Computed values

r²SCAN gives CaLaIn6 (P4/mmm, tetragonal) a permittivity at 633 nm (ε1) of -23 and a permittivity at 633 nm (ε2) of 20.
r²SCAN gives LaIn8 (I4/mmm, tetragonal) a permittivity at 633 nm (ε1) of -35 and a permittivity at 633 nm (ε2) of 28.
r²SCAN gives Y3CSb (Cmmm, orthorhombic) a permittivity at 633 nm (ε1) of 6.1 and a permittivity at 633 nm (ε2) of 10.
r²SCAN gives Ba2InZrO6 (Fm-3m, cubic) a permittivity at 633 nm (ε1) of 2.2 and a permittivity at 633 nm (ε2) of 0.25.
r²SCAN predicts that TaAlSi (Fdd2, orthorhombic) has a permittivity at 633 nm (ε1) of 11 and a permittivity at 633 nm (ε2) of 22.
r²SCAN gives Sr2Ni2Zn (C2/c) a permittivity at 633 nm (ε1) of -5.4 and a permittivity at 633 nm (ε2) of 13.
r2SCAN+rVV10 gives PdTe2 (Pnma) a permittivity at 633 nm (ε1) of -14 and a permittivity at 633 nm (ε2) of 25.
r²SCAN predicts that ZrTi2Ru (Immm, orthorhombic) has a permittivity at 633 nm (ε1) of 1.5 and a permittivity at 633 nm (ε2) of 28.
r²SCAN gives YPd15Sn4 (P4/mmm, tetragonal) a permittivity at 633 nm (ε1) of -7.0 and a permittivity at 633 nm (ε2) of 32.
r²SCAN predicts that NiZnGe (I4/mmm, tetragonal) has a permittivity at 633 nm (ε1) of -11 and a permittivity at 633 nm (ε2) of 21.
r²SCAN predicts that Mg12InGa3 (P4/mmm) has a permittivity at 633 nm (ε1) of -29 and a permittivity at 633 nm (ε2) of 19.
r²SCAN gives Sr2Mg6RhIr (Fm-3m, cubic) a permittivity at 633 nm (ε1) of 5.9 and a permittivity at 633 nm (ε2) of 12.
r²SCAN predicts that Pd3Ag2Au3 (Immm, orthorhombic) has a permittivity at 633 nm (ε1) of -6.8 and a permittivity at 633 nm (ε2) of 15.
r²SCAN gives YAuSi3 (P2/m, monoclinic) a permittivity at 633 nm (ε1) of 7.1 and a permittivity at 633 nm (ε2) of 22.
r²SCAN gives Sc6PdAg5 (Cmmm) a permittivity at 633 nm (ε1) of -2.9 and a permittivity at 633 nm (ε2) of 6.2.
r²SCAN gives HfCoPdGa (F-43m, cubic) a permittivity at 633 nm (ε1) of 5.8 and a permittivity at 633 nm (ε2) of 14.